First-principles data

Calculations on CsRb3P2I10 in Pmm2 with DFT (LDA) yield a ΔEf of -1.14 eV atom⁻¹. Calculations on NpPt in Cmcm with DFT-PBEsol yield a largest Pt–ligand distance in the first coordination shell of 3.066 Å. With HSEsol, we obtain for Mn₂Zr₂CSn₂ in I4/mmm a theoretical band gap of 0.00 eV. With PBEsol+DMFT, we obtain for MnGa₄CuSe₈ in R3m (+3% (0001) biaxial strain) a max. long-lived d moment (PM state) of 3.869 μ_B and a maximum equal-time d-shell moment of 3.998 μ_B. With HSE06+D3, we obtain for ZnIn2Se4 in R3m (+2% biaxial strain in the (0001) plane) a theoretical band gap of 0.77 eV. Measurements on unstrained ZnIn2Se4 (defect chalcopyrite, I-4) find a band gap of 1.82 eV (photoelectric). Calculations on Ti₂LaKO₆ in Amm2 (fixed KLaZr₂O₆ cell) with DFT-PBEsol yield an average distance from each atom to its closest neighbor of 2.038 Å and a mean Ti-site bond distance (CN = 6) of 2.087 Å. Calculations on VNb₃O₁₀ in P1 (-1.6% (001) biaxial strain) with DFT-PBEsol yield a strain energy of 4.364 meV/atom and a mean in-plane stress (negative in compression) of -3.607 GPa. Calculations on V₂MnBaK₂O₈ in P3̄m1 (+2% (112̄0) biaxial strain) with DFT (r2SCAN) (remark: doubtful) yield a harmonic mean of the directional hole effective masses of 8.257 m0. Calculations on RuZrSr₂O₆ in I4/m with TM yield a D(E) averaged from about 0.2 eV below to about 0.2 eV above EF of 0.276 states/eV per atom, a spin polarization near EF of -99.96 % and a highest spin moment of any atom of 1.406 μ_B. Calculations on HfZr3Pb2As2 in P-3m1 (P-3m1 order with 0% unlike pairs) with hybrid DFT (HSE06) yield a D(E) averaged from about 0.4 eV below to about 0.4 eV above EF of 0.598 states/eV per atom. Calculations on Cu₃La₃Sb₄ in I4̄3d (+1.5% (110) biaxial strain) with DFT-PBEsol yield a volume of 23.7 Å3/atom. Calculations on Pt2PdNiSi4 in Pm with DFT-PBEsol yield a ΔEf of -0.67 eV atom⁻¹. With hybrid DFT (HSE06), we obtain for AlGa₄N₃As₂ in Cm a theoretical band gap of 0.00 eV. Calculations on C₄H₆N₆O₃ in C2/c with r2SCAN+D3(BJ) yield a theoretical lowest direct band-gap energy E_dir of 2.456 eV. Calculations on AlSnIr₂Fe₂Ti₂ in P4̄m2 (-1% [110] uniaxial strain) with hybrid DFT (HSE06) yield a net magnetic moment μ of 0.13 μ_B/atom. With TM, we obtain for Ag₃Cr in Pm3̄m a D(E) averaged from about 0.2 eV below to about 0.2 eV above EF of 0.337 states/eV per atom, a mean magnitude of the group velocity on the Fermi surface of 7.357 10⁵ m/s, a spin polarization near EF of -20.95 % and a highest spin moment of any atom of 3.891 μ_B. With hybrid DFT (HSE06), we obtain for Ti₃Ge in Pm3̄n a D(E) averaged from about 0.2 eV below to about 0.2 eV above EF of 0.975 states/eV per atom. Calculations on Zr6AlCrO2 in Amm2 (at 8 GPa) with WC yield a D(E) averaged from about 0.2 eV below to about 0.2 eV above EF of 0.693 states/eV per atom. With HSE06+D3, we obtain for CH4N2Te in Pnma a D_calc of 2.518 g/cm3, an average distance from each atom to its closest neighbor of 1.189 Å, a lattice parameter a of 8.286 Å, a length of lattice vector b of 9.146 Å, a lattice parameter c of 5.975 Å and an average distance from the Te site to the atoms in its nearest-neighbour shell of 2.097 Å. Calculations on Co₆NiGe in P6̄m2 with DFT-PBEsol yield a D_calc of 9.445 g/cm3, an average distance from each atom to its closest neighbor of 2.455 Å, a lattice parameter a of 4.956 Å, a lattice parameter c of 4.008 Å and a mean Ni-site bond distance (CN = 12) of 2.468 Å. With rev-vdW-DF2, we obtain for NbGeC2 in P3m1 (-2% biaxial strain in the (0001) plane) a D(E) averaged from about 0.4 eV below to about 0.4 eV above EF of 0.344 states/eV per atom. Calculations on Ta2B in I4/mcm with DFT-PBEsol (remark: doubtful: two programs disagree under PBEsol) yield a refractive index at 589 nm of 3.631, an optical constant k at λ = 589 nm of 2.614 and an optical constant k at λ = 193 nm of 1.885. With r2SCAN-L, we obtain for ordered Zn₀.₅Cd₀.₅Te in P4̄m2 (-3% [110] uniaxial strain) a theoretical lowest direct band-gap energy E_dir of 1.159 eV. Calculations on Au2Pb5 in R-3m (at 1.5 GPa) with DFT (r2SCAN) yield a volumetric change of -2.639 %.